Simulation summary

* aqueous oxidation of the Si-H bond of Si(OSiH3)3-H (a cluster model of silicon's native oxide) by peracetic acid, 3 extra explicit H2O, [etchant] = 1 M, multistep oxidation pathway: ωB97M-V/C-PCM//B3LYP-D4 (remark: this method missed its lab check) Gibbs energy barrier at 25 °C (largest rise from the reactants or any minimum reached first) 121.6 kJ/mol, log10 of the Eyring rate per bond in s⁻¹ (25 °C, 1 mol/L of etchant) -8.5
* H atom elimination from GeH3(NCO) upon gas-phase electron capture to leave the GeH2(NCO)⁻ anion: PBE0-D3(BJ)//ωB97X-D3(BJ) (remark: not checked against measurements) thermochemical threshold energy at 0 K 1.06 eV
* thermal ALD of Mo on Mo(321) using MoOCl4 and Si2H6, doses: 10 Pa for 2 s then 100 Pa for 10 s, with 5 s purges: a mean-field microkinetic model on RPBE//rev-vdW-DF2 (worse than guessing on published processes) (remark: this model missed its lab check; every site acts as a step edge in the model; saturation is unsure, as dense layers rebuild the surface; etching, with solid SiO2 favoured; that may be false, as this functional puts deposition too far uphill; etching may be this functional's error) net Mo growth per cycle (100 °C) -2.9 atoms/nm²
* C (Fd-3m), Ag migration by the interstitial mechanism, path: the lowest for long-range travel, charge +1: r²SCAN (remark: a rival form or path lies close; this method missed its lab check) migration barrier at a hydrostatic volume change of -1.5% 4.257 eV, migration barrier at a hydrostatic volume change of +1.5% 4.251 eV, migration barrier at -2% biaxial strain in the (001) plane in the most favourable orientation 4.498 eV, migration barrier at +2% biaxial strain in the (001) plane in the most favourable orientation 4.766 eV, migration barrier at -1% strain under uniaxial stress along [110] in the most favourable orientation 4.067 eV, migration barrier at +1% strain under uniaxial stress along [110] in the most favourable orientation 4.240 eV
* gas-phase reaction Ta(NEt2)5 + H2S → Ta(NEt2)4(SH) + HNEt2: PBE0-D3(BJ) (remark: not checked against measurements; the barrier from the reactants' complex may be much higher) activation enthalpy at 298 K (one step, from separated reactants) 24.4 kJ/mol, activation entropy at 298 K and 1 bar (one step, from separated reactants) -178 J/(mol K)
* bare (0001) face of ruthenium, isopropoxodimethylaluminium adsorbed on a full inhibitor layer of butanethiol (bound by BuSH → C4H9S* + ½ H2; 5.7 per nm²), cell footprint 1.57 nm²: transition-state theory on optB88-vdW//r2SCAN+rVV10 (remark: not checked against measurements; with estimated vibrations) log10 of the rate constant of molecular desorption in s⁻¹ (150 °C) 12.0
* gas-phase ion-pair dissociation e⁻ + SbF2 → SbF⁺ + F⁻ + e⁻: r2SCAN-D4//ωB97X-D3(BJ) (remark: not checked against measurements) thermochemical threshold energy at 0 K 9.98 eV
* low-density a-InGaZnO4 model with ρ = 4.75 g·cm⁻³, Ga atom (neighbours O at 1.81, 1.84 and 1.84 Å; H at 1.65 Å; nearest metal In at 2.97 Å; 1.65 Å from the defect) at an O vacancy holding one H (charge +1; as H on metal; the missing O was bonded to 1 Ga and 3 Zn; nearest metals Ga at 1.7 Å, Zn at 2.0 Å, Zn at 2.3 Å, Zn at 2.6 Å and Ga at 3.8 Å): LAK ΔSCF on r2SCAN geometries (remark: not checked against measurements; a learned potential made the glass; without the cell's charged background, about 0.2 eV higher per unit of positive charge) core-level Ga 2p binding-energy shift (relative to its element's mean in the defect-free film) 0.38 eV
* amorphous In-Ga-O with In:Ga = 3:1, O atom (bonded to 2 In and 1 Ga at 1.83 to 2.19 Å), sample 1, generated by quenching, no defect introduced: LAK on r2SCAN geometries (remark: such values missed their lab check; a learned potential made the glass) quadrupole coupling C_Q of ¹⁷O 4.61 MHz
* α-cristobalite SiO2(101) with 4.9 single silanols per nm², reaction O-Ru(EtCp)* + H2O + H2O → O-Ru(OH)* + EtCpH + H2O (co-reactant's ligand exchange; following O-H* + Ru(EtCp)(dmpd) → O-Ru(EtCp)* + Hdmpd; the grafted Ru is bonded to one O and one OH of the surface; dmpd = 2,4-dimethylpentadienyl), 1.63 nm² cell: r2SCAN+rVV10 (remark: this method missed its lab check on barriers; a lower path may exist; a spin crossing wasn't calculated) activation barrier (from the adsorbed state) 1.37 eV, transition-state energy (relative to the separated reactants) -0.33 eV
* YRuGa3 (Pm-3m, #221), geometry optimized at the r²SCAN level: HSE mean Fermi velocity 5.85 ×10⁵ m/s
* Ti2PbC (P63/mmc): r²SCAN (remark: not checked against measurements) electron-phonon coupling constant λ 0.355, transport electron-phonon coupling constant λ_tr (along a) 0.393, transport electron-phonon coupling constant λ_tr (along c) 0.406, logarithmic average phonon energy ω_log 26.0 meV
* tantalum disilicide (P6222, #180), at stoichiometry: PBEsol + transition-state theory with r2SCAN vibrations (remark: the same calculation in r2SCAN missed its lab check on diffusion in compounds; a lower path may exist) Arrhenius activation energy at 300 °C of the net-transport (not tracer) diffusivity of whole formula units (in the basal plane) 6.21 eV, log10 of the net-transport (not tracer) diffusivity of whole formula units in cm²/s at 100 °C (in the basal plane) -83.7, log10 of the net-transport (not tracer) diffusivity of whole formula units in cm²/s at 300 °C (in the basal plane) -54.4, log10 of the net-transport (not tracer) diffusivity of whole formula units in cm²/s at 400 °C (in the basal plane) -46.3
* antipolar o-ZrO2 (Pbca) with Ce substituted at 6.25% of the cation sites, film constrained in plane to the (111) net of the polar phase, biaxially strained by +3%, own lowest-energy orientation, alloy modeled by one Zr30Ce2O64 SQS: GGA-PBEsol (remark: not checked against measurements) shortest edge of the pseudocubic cell 5.129 Å, middle edge of the pseudocubic cell 5.149 Å, longest edge of the pseudocubic cell 5.325 Å
* oxygen vacancy in amorphous indium–gallium–zinc oxide (In:Ga:Zn atomic ratio 1:4:1), Fermi energy at EC, chemical potential set by ½O2: HSE06 (relaxed in HSE06) (remark: a learned potential made the glass; not checked against measurements) standard deviation over sites of the formation energy (charge +2) 0.67 eV
* adsorbate-free Cu (111) facet, Al atom (bonded to 3 Br, and to 3 Cu of the surface) of intact adsorbed AlBr3, coverage 1.14 × 10¹⁴ cm⁻²: RPBE ΔSCF on r2SCAN+rVV10 geometries (remark: its lab check passed, but had no case like this; its calibration, in a metal, may not carry over) core-level Al 2p3/2 binding energy (from the Fermi level, calibrated to one measured line) 73.89 eV